DFT results

At the DFT (PBEsol) level, K2TiF4Cl2 in C2/m, No. 12 shows a static dielectric constant of 8.8.
According to hybrid DFT (HSE06), Li6SbO5I in F-43m, No. 216 (remark: doubtful: it includes the strain energy of another functional's geometry) has a formation energy of -1.74 eV/atom.
According to DFT (r2SCAN), FeTaF6 in Fm-3m, No. 225 (-1% uniaxial deformation along [001]) has a density of 4.467 g/cm³, a mean distance to the nearest neighbour of 1.965 Å, a shortest distance from Ta to its first shell of neighbours of 1.952 Å, a longest distance from Ta to its first shell of neighbours of 1.980 Å and a mean transverse strain of 0.881 %.
According to rMS-RPBEl, ordered Mg0.75Cd0.25O in P4/mmm, No. 123 has a formation energy of -2.07 eV/atom.
At the DD-PBE0 level, RbNaIn2Br4 in P2/m, No. 10 shows a theoretical band gap of 3.80 eV.
At the PET-MAD-S 1.6 (machine-learned potential) level, HfMoN2 in Pnnm, No. 58 shows a volume of 11.0 Å³/atom.
According to mTASK, Sr2AlNbO6 in Fm-3m has a theoretical smallest direct gap of 4.120 eV.
At the DFT-LDA level, FeSi2 in P4/mmm, No. 123 (-2.4% biaxial strain parallel to (001)) shows a density of states within about 0.2 eV of the Fermi level of 0.360 states/eV per atom, a mean Fermi velocity of 2.816 10⁵ m/s, an energy relative to the unstrained cell of 19.36 meV/atom and a mean in-plane stress, positive in tension of -11.14 GPa.